DFT results

We ran DFT-PBEsol on a v_Co⁰ center (next to 6 Co, 2 Mo, 1 Ni and 3 Ta) in Ta2MoCo8Ni (space group P3m1) (36-atom supercell, referenced to the pure elements) and found that its formation energy is 1.61 eV.